Computed values

According to r2SCAN, BaPd3Te2 [C2/m] has a volume-normalized absorption cross section of a small nanosphere in water (400–700 nm) of 13 μm²/μm³ and a volume-normalized absorption cross section of a small nanosphere in water (700–1350 nm) of 14 μm²/μm³.